Simulation summary

indium zinc oxide (amorphous, 5 In per 1 Zn), In atom (bonded to 5 O and 1 H; to 5 O without the defect; 2.00 Å from the defect) at an O vacancy holding two H (charge 0; as two H on metals; the missing O was bonded to 3 In; nearest metals In at 2.0 Å, In at 2.3 Å, In at 2.5 Å, Zn at 2.9 Å and In at 3.4 Å) | DFT (r2SCAN) (remark: such values missed their lab check, which had only other elements; a learned potential made the glass; the sign means little, as η is near 1) | ¹¹⁵In NMR quadrupolar coupling parameter C_Q -43 MHz | electric-field-gradient (EFG) asymmetry η 0.96